Formula, Case, Method, Remark, Result
InGaZnO4 in the amorphous phase, "Zn atom (with a share of the trapped electrons; neighbours O at 1.97, 2.04 and 2.12 Å; nearest metal Ga at 2.42 Å; 1.68 Å from the defect) at an O vacancy (charge 0; the missing O was bonded to 1 In, 1 Ga and 1 Zn; nearest metals Zn at 1.7 Å, Ga at 1.7 Å, In at 2.5 Å, Ga at 2.6 Å and In at 2.9 Å)", HSE06 on r²SCAN geometries, such values missed their lab check; a learned potential made the glass; includes a lasting rearrangement of the glass, zinc-67 quadrupolar coupling C_Q 18.2 MHz; η (EFG) 0.28
amorphous In-Ga-Zn oxide (In:Ga:Zn = 5:1:3), "Zn atom (bonded to 5 O; 3.97 Å from the defect) at interstitial H (charge -1; as a hydroxyl; nearest metals Zn at 2.4 Å, In at 2.6 Å, Zn at 2.6 Å, In at 2.7 Å and Zn at 2.9 Å)", LAK on r²SCAN geometries, "such values missed their lab check; a learned potential made the glass; it may ionize in a larger cell; metals trap two of the electrons, and in HSE06 such forms are almost never as stable as charge +1; includes a lasting rearrangement of the glass", zinc-67 quadrupolar coupling C_Q -13.1 MHz
amorphous In-Ga-Zn oxide (In:Ga:Zn = 1:1:2), "Zn atom (bonded to 4 O; 3.69 Å from the defect) at an O vacancy (charge 0; the missing O was bonded to 3 In and 1 Zn; nearest metals In at 1.8 Å, Zn at 1.8 Å, In at 2.2 Å, In at 2.9 Å and Zn at 3.7 Å)", LAK on r²SCAN geometries, such values missed their lab check; a learned potential made the glass, zinc-67 quadrupolar coupling C_Q -36.5 MHz
amorphous indium zinc oxide with an atomic In:Zn ratio of 1:5, "Zn atom (bonded to 4 O; 2.40 Å from the defect) at interstitial H (charge -1; as a hydroxyl; nearest metals Zn at 2.4 Å, Zn at 2.4 Å, Zn at 2.6 Å, Zn at 2.8 Å and Zn at 2.9 Å)", r²SCAN, "such values missed their lab check; a learned potential made the glass; it may ionize in a larger cell; metals trap two of the electrons, and in HSE06 such forms are almost never as stable as charge +1; includes a lasting rearrangement of the glass", zinc-67 quadrupolar coupling C_Q 20.9 MHz; η (EFG) 0.39